Crystal	System	Theory	Cl-Al distance at the transition state (a bond that the reaction forms) [Å]	Ti-F distance at the transition state (a bond that the reaction forms) [Å]	Ti-Cl distance at the transition state (a bond that the reaction breaks) [Å]	F-Al distance at the transition state (a bond that the reaction breaks) [Å]	Lower bound on the transition state's imaginary frequency [cm-1]
defective α-AlF$_3$(01$\bar{1}$2) surface with one AlF$_3$ added as an ad-unit	ligand transfer F* + TiCl4 → Cl* + TiFCl3, which hands Cl to the added Al atom (originally bonded to 5 F), 1.92 nm² cell	r2SCAN+rVV10	2.15	1.83	2.79	2.25	70